First-principles data

We ran r²SCAN on Sr$_{2}$Zn$_{3}$SnGe$_{4}$ (P-4m2, tetragonal) and found that its avg. Im ε$_{inter}$ for λ from 800 to 2500 nm is 15.
We ran r²SCAN on Sc$_{5}$Sb$_{4}$Se (Immm, orthorhombic) and found that its avg. Im ε$_{inter}$ for λ from 800 to 2500 nm is 9.9.
When Cu$_{2}$RhSe$_{4}$ (P2/m, monoclinic) is calculated with r²SCAN, the avg. Im ε$_{inter}$ for λ from 800 to 2500 nm is 14.
When CaIrGaAl$_{3}$ (Pmma, orthorhombic) is calculated with r²SCAN, the avg. Im ε$_{inter}$ for λ from 800 to 2500 nm is 11.